[vdW-DF2] 1T-hafnium diselenide (space group #164), +0.5% isotropic strain within the (0001) plane: effective mass of electrons = 0.61 m_0
[PBEsol] Ru3Ni (space group #36): density of electronic states g(E) within roughly 0.2 eV on either side of the Fermi level = 1.089 states/eV per atom